compound; symmetry; method; longitudinal sound speed in the polycrystalline material [km/s]; polycrystalline transverse sound velocity [km/s]; Debye temperature from elastic wave velocities [K]
intermetallic Pt8PdAu3; No. 12; r2SCAN meta-GGA; 3.814; 1.519; 204.2
antiperovskite Sc3AlC; -; DFT (PBEsol); 8.319; 5.214; 653.8
intermetallic ReMn2Ga; No. 225; HSE06 hybrid DFT; 6.253; 3.482; 503.0
CdLu3N; Pm-3m; MACE-MPA-0 (machine-learned potential); 3.954; 2.277; 274.3
intermetallic Mg2HgSn; No. 225; DFT-LDA; 3.344; 1.653; 199.7
Ru2Rh4InGa5; I4/mmm; DFT (PBEsol); 5.466; 2.798; 388.6
IrGe2 (iridium germanide); No. 225; PET-OMat-S (machine-learned potential); 3.888; 0.921; 119.9
intermetallic IrRhZnSn; No. 216; PET-MAD-S 1.6 (machine-learned potential); 4.296; 1.992; 270.9
Ba2HfTaO6 (barium hafnium tantalum oxide); No. 225; SevenNet-0 (machine-learned potential); 5.499; 2.966; 404.1
Sr3CaNi4C4 (strontium calcium nickel carbide); No. 121; DFT (PBEsol); 5.566; 2.909; 377.6
Ta2NbW3C4 (tantalum niobium tungsten carbide); No. 6; DFT (PBEsol); 5.976; 3.211; 466.8
K2NaSb (potassium sodium antimonide); No. 216; MACE-MPA-0 (machine-learned potential); 2.757; 1.495; 155.2